First-principles data

Calculations on SrPbO2 in Pmc21, #26 with HSE06 (remark: doubtful: it includes the strain energy of another functional's geometry) yield an energy relative to the composition-weighted average of PbO and SrO in their Pbcm forms of 33.33 meV per atom.
With rVV10, we obtain for SrPb3O4 in Pm, #6 (remark: doubtful: the cell and its end members may not have kept one structure) an energy relative to the composition-weighted average of PbO and SrO in their Pbcm forms of 14.77 meV per atom.
With LDA, we obtain for Sr3PbO4 in Amm2, #38 (remark: doubtful: it includes the strain energy of another functional's geometry) an energy relative to the composition-weighted average of PbO and SrO in their Pbcm forms of 0.570 meV per atom.